dielectric-dependent range-separated hybrid r2SCAN run on free-standing InSe monolayer with Se at the In site finished: largest stable q (signed) = 1 e, lowest thermodynamically stable charge state = -1 e
r2SCAN with HSE06 band edges run on ScAl7N8 in Cm, Cr at the Al position, ordered compound, not a random alloy, Wyckoff site 2a, 4 × N at d_avg = 1.91 Å (remark: the carriers may be the host's own; a charge may not be stable; this method missed its lab check) finished: upper limit of the stable charge-state range = 3 e
hybrid DFT (HSE06) run on Si, Ba on a lattice site finished: upper limit of the stable charge-state range = 1 e, lowest stable defect charge state = -1 e
hybrid DFT (HSE06) run on InN, Na interstitial (remark: a lower state may be missing; this method missed its lab check) finished: upper limit of the stable charge-state range = 1 e, lowest stable defect charge state = 0.00 e
DD-RSH-CAM run on Al7BN8 in Cm, interstitial H, an ordered alloy (remark: a lower state may be missing; this method missed its lab check) finished: upper limit of the stable charge-state range = 1 e, lowest stable defect charge state = -1 e
r2SCAN+rVV10 with HSE06 band edges run on InP, Ba at the In position (remark: this method missed its lab check) finished: upper limit of the stable charge-state range = 1 e, lowest stable defect charge state = -1 e
hybrid DFT (HSE06) run on cuprite Cu2O, Er at the Cu position (remark: a further charge may be stable) finished: upper limit of the stable charge-state range = 2 e, lowest stable defect charge state = 0.00 e
hybrid DFT (HSE06) run on C in Fd-3m, Re on C's site finished: upper limit of the stable charge-state range = 1 e, lowest stable defect charge state = -1 e